When a self-trapped electron polaron in Na2HgO2 (I4/mmm) is calculated with r2SCAN (remark: no self-trapped carrier was found), the polaron stabilization energy is 0.00 eV.

We ran r²SCAN+rVV10 on the MgZnSe2 (10-12) surface (P3m1) (top layer half a plane of Mg, then Se, from the bulk band edges) and found that its ionisation energy is 6.5 eV.

When SnS (P63mc) is calculated with r²SCAN+rVV10, the relaxation strain of the exfoliated layer is -2.7 %, the bulk interlayer spacing is 4.35 angstrom and the minimum interlayer atom–atom distance is 3.63 angstrom.

We ran r²SCAN+rVV10 on PbC12N4H10Cl2 (P-1) and found that its monolayer electron affinity χ is 4.29 eV, its geometric thickness of one layer (without vdW radii) is 4.55 angstrom, its bulk interlayer spacing is 5.54 angstrom and its minimum interlayer atom–atom distance is 2.52 angstrom.

When the KBaAsO4 (001) surface (Pnma) (top layer Ba, then 2 O, from the bulk band edges) is calculated with HSE06, the electron affinity (EA) is -0.2 eV.

When the (110) surface of FeIn(AsO4)2 (I-4m2) (ending in 2 O over FeAs, from the bulk band edges) is calculated with HSE06, the electron affinity (EA) is 5.8 eV.

When a vacancy on the oxygen sublattice in c-In2O3 (at the chemical potential limit most favorable to the defect) is calculated with r²SCAN with HSE06 band edges (remark: further charges may be stable), the defect formation energy at mid-gap is -1.25 eV.

When the (011) surface of CuCrHfS4 (Imma) (ending in half a plane of Cr over Cu, from the bulk band edges) is calculated with r2SCAN, the ionisation energy is 4.9 eV.

When the (001) surface of Ti3Pt4Bi2Sb2 (I-42m) (ending in half a plane of Pt over Sb) is calculated with r2SCAN, the work function φ is 4.3 eV.

When the CrB-type ScGa (001) surface (top layer ScGa, then ScGa) is calculated with r2SCAN, the surface formation energy is 1.5 J m-2.

We ran PBE0 on tungsten on the hafnium site in HfZrO4 (Pc) (alloy with ordered site occupancy) (remark: some electrons of W_Hf(-4) may be the host's own; some electrons of W_Hf(-6) may be the host's own; W_Hf(-6) may not be converged; the host may rearrange around W_Hf(-6)) and found that its transition level ε(-4/-6) measured from the VBM is 5.96 eV.

We ran r²SCAN+rVV10 on the Ge2SbS3 (001) surface (P2_1/m) (top layer S, then Sb) and found that its work function φ is 4.8 eV.